At the r2SCAN+rVV10 level, a Br atom (bonded to Si of the surface; accepting an H bond from O) of reacted HfBr4 (split into Br3Hf (on O and Si) and Br (on Si)) on dried a-SiO2 with strained, exposed Si atoms and 1.4 free OH groups per nm² (at a coverage of 0.69/nm²) (remark: one small patch, and a learned potential made the glass; the surface is metastable, as it has a lower form; other products may be lower) shows an adsorbate–surface Br–Si bond length of 2.20 Å, a H···A distance as acceptor A in O–H···A of 2.62 Å and a height above the topmost non-hydrogen atom of the adsorbate-free surface of 0.0 Å.